Calculated properties

With AFQMC on cohesion (with the RPA's size correction), we obtain for Al4C2SeS (I-4) an AFQMC atomization energy per atom of 5.05 eV/atom and a proportion of the cohesion energy arising from correlation effects of 33 %.
Calculations on Ag2MgSnSe4 (P-42m) with AFQMC on cohesion (with the RPA's size correction) yield an AFQMC atomization energy per atom of 3.219 eV/atom and a proportion of the cohesion energy arising from correlation effects of 44 %.
Calculations on SrCa(O2)2 (C2) with AFQMC on cohesion (with the RPA's size correction) yield an AFQMC atomization energy per atom of 4.52 eV/atom and a proportion of the cohesion energy arising from correlation effects of 45 %.
Calculations on BaBe2N2 (I4/mcm) with AFQMC on cohesion (with the RPA's size correction) yield an AFQMC atomization energy per atom of 4.873 eV/atom and a proportion of the cohesion energy arising from correlation effects of 36 %.
With AFQMC on cohesion (with the RPA's size correction), we obtain for KCaAsO4 (Cmcm) an AFQMC atomization energy per atom of 4.724 eV/atom and a proportion of the cohesion energy arising from correlation effects of 41 %.
With AFQMC on cohesion (with the RPA's size correction), we obtain for Mg2NbN3 (C2/m) an AFQMC atomization energy per atom of 5.33 eV/atom and a proportion of the cohesion energy arising from correlation effects of 48 %.
Calculations on LiInO2 (I41/amd) with AFQMC on cohesion (with the RPA's size correction) yield an AFQMC atomization energy per atom of 4.42 eV/atom and a proportion of the cohesion energy arising from correlation effects of 41 %.
Calculations on Li2CuSb (F-43m) with AFQMC on cohesion (with the RPA's size correction) yield an AFQMC atomization energy per atom of 2.966 eV/atom and a proportion of the cohesion energy arising from correlation effects of 54 %.